Relaxed structures from a DFT study of a regular Si-O bond near the interface of SiO2 on Ge(001)

They can include metastable forms and reference structures, such as a clean host or a free molecule. Learned potentials proposed many of the starting structures, and made any amorphous part.

A reaction's end (Ge96H6O71Si30), relaxed in HSE06:
203
Lattice="11.3532 0 0 0 11.3532 0 -0.0758 -0.4005 28.642" pbc="T T T"
O 11.311 5.701 0.38
O 5.625 11.209 0.378
Ge 9.828 10.108 0.625
Ge 6.918 6.862 0.796
Ge 10.258 4.376 0.881
Ge 6.679 1.107 1.041
Ge 3.635 3.682 1.047
Ge 4.497 10.035 1.047
Ge 1.989 1.841 1.099
Ge 1.124 6.788 1.137
Ge 11.162 8.574 2.149
Ge 8.417 5.462 2.153
Ge 0.04 2.735 2.291
Ge 5.637 8.323 2.318
Ge 8.429 11.265 2.259
Ge 5.447 2.716 2.366
Ge 2.694 5.461 2.423
Ge 2.842 11.284 2.365
Ge 9.881 1.322 3.65
Ge 9.803 7.019 3.575
Ge 1.316 9.835 3.644
Ge 7.009 4.107 3.655
Ge 4.171 6.933 3.711
Ge 7.084 9.768 3.71
Ge 4.206 1.262 3.878
Ge 1.307 4.11 3.876
Ge 8.44 2.711 5.086
Ge 5.62 5.533 5.11
Ge 11.204 5.615 5.104
Ge 2.727 8.388 5.075
Ge 8.464 8.357 5.129
Ge 11.279 11.243 5.095
Ge 2.757 2.687 5.235
Ge 5.656 11.171 5.171
Ge 7.058 1.28 6.549
Ge 9.819 4.164 6.521
Ge 1.319 6.984 6.534
Ge 7.018 6.957 6.537
Ge 4.158 9.776 6.528
Ge 9.879 9.8 6.527
Ge 1.313 1.272 6.582
Ge 4.208 4.131 6.569
Ge 11.252 2.74 7.933
Ge 2.755 5.553 7.945
Ge 5.582 8.362 7.935
Ge 5.62 2.695 7.969
Ge 8.418 5.548 7.972
Ge 11.279 8.397 7.978
Ge 2.748 11.2 7.96
Ge 8.46 11.208 7.955
Ge 9.861 1.307 9.348
Ge 6.999 9.788 9.346
Ge 4.178 1.265 9.37
Ge 1.341 4.124 9.37
Ge 7.024 4.122 9.396
Ge 4.178 6.959 9.37
Ge 9.846 6.964 9.392
Ge 1.336 9.812 9.405
Ge 11.264 -0.082 10.785
Ge 2.755 2.68 10.786
Ge 8.446 2.683 10.784
Ge 5.587 5.536 10.793
Ge 11.282 5.538 10.796
Ge 2.778 8.388 10.779
Ge 8.404 8.394 10.789
Ge 5.59 11.191 10.785
Ge 7.026 1.248 12.183
Ge 4.19 4.086 12.196
Ge 9.878 4.075 12.201
Ge 1.365 6.982 12.178
Ge 6.983 6.974 12.22
Ge 4.17 9.792 12.237
Ge 9.8 9.877 12.17
Ge 1.335 1.288 12.251
Ge 8.428 5.504 13.543
Ge 11.279 8.488 13.484
Ge 5.625 2.639 13.595
Ge 2.781 5.524 13.573
Ge 2.725 -0.17 13.668
Ge 8.386 -0.125 13.691
Ge 11.273 2.684 13.701
Ge 5.553 8.374 13.688
Ge 9.904 6.983 14.789
Ge 4.159 1.264 15.036
Ge 7.058 4.063 14.98
Ge 9.83 1.265 15.148
Ge 1.321 4.21 15.052
Ge 4.117 6.941 15.087
Ge 1.315 9.751 15.099
Ge 6.953 9.785 15.134
Ge 0.355 6.173 16.189
Ge 8.678 8.453 16.247
Ge 3.022 3.003 16.299
Ge 5.464 5.298 16.32
Ge 2.212 7.843 16.333
Ge 8.772 3.061 16.408
Ge 5.514 -0.116 16.529
Ge 10.989 10.904 16.5
H 9.854 4.132 16.555
O 9.916 9.551 16.816
O 4.207 4.187 16.872
O 6.6 0.998 17.362
O 10.85 6.04 17.747
O 8.256 7.622 17.734
O 2.417 2.346 17.836
O 6.431 5.686 17.764
H 2.507 8.172 17.794
O 4.583 10.425 17.823
O 8.348 2.714 18.097
O 5.708 8.103 18.101
O 11.275 -0.02 18.201
Si 6.922 7.076 18.434
Si 7.028 1.939 18.606
O 1.278 4.537 18.728
Si 5.166 9.38 18.923
O 5.869 2.974 19
Si 2.207 3.288 19.127
Si 0.142 5.595 19.155
O 8.948 10.579 19.345
Si 10.548 10.743 19.528
O 3.563 3.924 19.688
O 6.402 10.001 19.726
O 0.803 6.887 19.871
O 11.071 9.266 19.904
O 7.285 1.099 19.952
O 7.251 7.017 20.036
O 4.068 8.848 19.962
O 10.403 4.901 20.102
H 3.556 0.388 20.173
Si 5.073 3.736 20.153
Si 7.628 10.902 20.205
O 1.567 2.442 20.344
O 5.607 5.207 20.458
H 4.023 0.52 20.739
O 10.846 0.392 20.758
Si 0.506 8.194 20.773
Si 6.884 5.881 21.141
O 9.547 2.638 21.214
Si 9.578 4.25 21.317
O 8.08 4.814 21.263
O 1.874 8.884 21.297
Si 3.408 8.393 21.355
O 3.368 6.773 21.501
O 5.125 2.986 21.586
O 7.849 10.646 21.776
Si 10.438 1.46 21.889
Si 1.606 2.915 21.894
O 1.673 4.559 21.857
O 11.08 7.683 22.104
Si 2.667 5.694 22.494
O 0.357 2.176 22.576
O 6.486 6.385 22.637
O 4.194 9.087 22.586
O 2.88 2.432 22.742
O 10.303 4.618 22.721
Si 4.246 3.274 22.915
O 9.658 0.679 23.072
Si 8.174 0.066 23.156
O 3.864 4.832 23.172
O 7.163 1.301 23.394
O 1.767 6.581 23.505
O 4.853 0.144 23.562
Si 0.366 7.406 23.571
Si 4.35 10.006 23.909
O 8.323 5.356 24.137
Si 5.789 1.274 24.232
O 5.08 2.716 24.156
Si 9.907 5.156 24.184
Si 7.053 6.322 24.163
O 0.617 8.843 24.249
O 10.678 6.548 24.448
O 7.966 10.367 24.358
O 7.526 7.807 24.54
O 2.906 10.174 24.593
O 5.49 9.39 24.89
Si 7.089 9.243 25.114
Si 1.631 9.503 25.301
O 10.212 4.14 25.407
O 6.124 5.73 25.374
O 6.088 1.012 25.805
O 8.289 2.446 26.069
O 2.207 8.326 26.248
O 0.808 10.585 26.188
Si 9.192 3.692 26.584
H 9.615 7.88 26.637
O 7.502 9.286 26.686
Si 6.867 2.063 26.759
O 6.002 3.448 26.838
Si 6.527 4.984 26.777
O 8.155 4.918 26.926
Si 8.635 8.502 27.552
Si 2.432 8.352 27.839
Si 0.808 10.861 27.787
O 9.93 3.245 27.939
O 1.663 0.846 28.071
O 5.932 5.757 28.077
O 7.186 1.477 28.212
O 3.933 8.789 28.212
H 3.914 3.633 28.251
O 2.047 6.914 28.42
O 10.738 -0.332 28.53
O 1.457 9.514 28.465
O 8.021 7.452 28.592

A reaction's end (Ge96H6O71Si30), relaxed in HSE06:
203
Lattice="11.3532 0 0 0 11.3532 0 -0.0758 -0.4005 28.642" pbc="T T T"
O 11.276 5.664 0.354
O 5.587 11.197 0.398
Ge 9.8 10.102 0.618
Ge 6.92 6.855 0.763
Ge 10.231 4.344 0.891
Ge 3.618 3.674 1.025
Ge 6.631 1.093 1.079
Ge 1.972 1.832 1.074
Ge 1.081 6.766 1.098
Ge 4.487 10.019 1.104
Ge 8.393 5.453 2.141
Ge 11.134 8.559 2.124
Ge 0.036 2.727 2.29
Ge 5.66 8.313 2.324
Ge 8.414 11.267 2.254
Ge 5.408 2.716 2.378
Ge 2.675 5.462 2.386
Ge 2.813 11.285 2.364
Ge 9.863 1.327 3.635
Ge 6.982 4.109 3.642
Ge 9.779 7.016 3.559
Ge 1.284 9.828 3.618
Ge 4.156 6.93 3.68
Ge 7.085 9.772 3.713
Ge 4.168 1.265 3.883
Ge 1.3 4.118 3.859
Ge 2.711 8.392 5.04
Ge 8.421 2.719 5.063
Ge 5.595 5.538 5.089
Ge 11.19 5.621 5.08
Ge 8.458 8.361 5.124
Ge 11.254 11.243 5.066
Ge 2.734 2.7 5.233
Ge 5.638 11.177 5.155
Ge 1.276 1.278 6.549
Ge 7.04 1.294 6.525
Ge 9.798 4.175 6.491
Ge 1.304 6.996 6.504
Ge 6.992 6.968 6.508
Ge 4.132 9.782 6.498
Ge 9.866 9.817 6.512
Ge 4.19 4.147 6.553
Ge 5.607 2.714 7.942
Ge 11.226 2.749 7.901
Ge 2.74 5.575 7.921
Ge 8.395 5.562 7.933
Ge 5.558 8.374 7.902
Ge 11.27 8.416 7.947
Ge 2.717 11.213 7.917
Ge 8.445 11.231 7.931
Ge 4.141 1.287 9.309
Ge 9.836 1.338 9.331
Ge 1.319 4.136 9.322
Ge 4.162 6.981 9.349
Ge 9.823 6.986 9.335
Ge 6.976 9.808 9.299
Ge 7.005 4.148 9.368
Ge 1.323 9.829 9.379
Ge 5.55 -0.136 10.706
Ge 11.246 -0.06 10.749
Ge 2.743 2.709 10.739
Ge 11.262 5.565 10.724
Ge 8.376 8.405 10.732
Ge 8.428 2.731 10.766
Ge 5.572 5.56 10.772
Ge 2.771 8.416 10.759
Ge 6.95 1.291 12.095
Ge 1.348 6.981 12.115
Ge 9.766 9.886 12.101
Ge 1.325 1.323 12.196
Ge 4.167 4.112 12.168
Ge 9.861 4.16 12.165
Ge 6.968 7.007 12.196
Ge 4.177 9.833 12.2
Ge 11.254 8.479 13.392
Ge 8.288 -0.111 13.547
Ge 2.76 5.551 13.545
Ge 2.733 -0.121 13.612
Ge 5.603 2.677 13.571
Ge 11.262 2.748 13.609
Ge 8.42 5.577 13.553
Ge 5.547 8.409 13.666
Ge 9.896 7.073 14.814
Ge 9.735 1.301 14.888
Ge 1.313 9.739 14.947
Ge 4.142 1.308 15.031
Ge 7.051 4.098 14.958
Ge 1.307 4.231 15.026
Ge 4.099 6.979 15.059
Ge 6.952 9.83 15.107
Ge 11.013 11.055 16.138
Ge 0.334 6.179 16.174
Ge 8.794 3.037 16.31
Ge 3.034 3.074 16.304
Ge 5.483 5.365 16.304
Ge 2.175 7.882 16.296
Ge 8.758 8.64 16.279
H 9.904 4.082 16.424
Ge 5.499 -0.092 16.512
O 9.946 9.817 16.849
O 4.213 4.27 16.878
O 6.617 0.997 17.333
O 0.188 0.856 17.372
O 6.498 5.803 17.705
O 10.827 5.937 17.723
H 2.468 8.283 17.74
H 1.032 0.722 17.811
O 8.299 7.791 17.751
O 4.572 10.475 17.831
O 2.48 2.445 17.876
O 8.407 2.699 18.008
O 5.737 8.184 18.169
Si 6.98 7.172 18.43
Si 7.09 1.947 18.55
O 1.441 4.721 18.777
O 5.947 3.011 18.94
H 0.064 10.303 18.87
Si 5.122 9.442 18.962
Si 0.159 5.63 19.149
Si 2.273 3.399 19.16
O 8.901 10.466 19.461
O 3.652 3.91 19.785
O 0.633 7.04 19.785
O 6.284 10.101 19.848
O 7.355 1.128 19.906
O 3.963 8.899 19.938
Si 10.446 10.412 19.945
O 7.326 7.041 20.025
Si 5.191 3.724 20.151
O 10.535 4.846 20.151
O 1.532 2.556 20.322
Si 7.585 10.934 20.265
O 5.715 5.198 20.464
O 10.821 0.35 20.842
O 10.561 9.059 20.824
Si 0.417 8.04 21.031
Si 6.986 5.899 21.132
O 9.591 2.621 21.259
O 8.193 4.848 21.26
Si 3.324 8.419 21.336
O 1.775 8.889 21.304
Si 9.667 4.231 21.358
O 3.29 6.797 21.499
O 5.298 2.914 21.551
O 7.815 10.739 21.841
Si 1.641 2.936 21.897
Si 10.468 1.449 21.959
O 1.71 4.576 21.977
O 0.044 7.151 22.314
O 0.43 2.142 22.595
O 2.975 2.409 22.613
Si 2.785 5.668 22.555
O 6.601 6.393 22.635
O 4.144 9.1 22.553
Si 4.353 3.22 22.83
O 10.36 4.54 22.789
O 4.053 4.796 23.035
Si 8.182 0.112 23.233
O 9.676 0.707 23.163
O 4.883 0.128 23.528
O 7.184 1.347 23.495
O 2.091 6.461 23.789
Si 0.62 7.15 23.817
Si 4.336 10.007 23.877
O 5.065 2.687 24.152
O 8.469 5.457 24.191
Si 7.144 6.338 24.17
Si 5.774 1.253 24.263
Si 10.007 5.045 24.272
O 0.697 8.683 24.309
O 7.949 10.394 24.415
O 7.538 7.84 24.561
O 2.889 10.209 24.553
O 10.955 6.282 24.702
O 5.462 9.375 24.864
Si 7.057 9.258 25.133
O 6.197 5.701 25.343
Si 1.673 9.482 25.308
O 10.181 3.928 25.425
O 5.994 0.971 25.846
O 8.233 2.335 26.112
O 0.801 10.54 26.174
O 2.334 8.361 26.261
Si 9.161 3.561 26.619
H 9.598 7.966 26.588
O 7.432 9.289 26.717
Si 6.79 2.024 26.787
O 5.961 3.433 26.81
Si 6.539 4.95 26.758
O 8.16 4.821 26.936
Si 8.607 8.514 27.537
Si 0.8 10.836 27.772
Si 2.447 8.333 27.859
O 1.641 0.833 28.048
O 9.894 3.142 27.985
O 5.939 5.741 28.047
H 3.917 3.616 28.233
O 7.099 1.489 28.255
O 3.94 8.702 28.31
O 1.973 6.892 28.361
O 10.727 -0.362 28.506
O 8.049 7.388 28.53
O 1.473 9.507 28.462
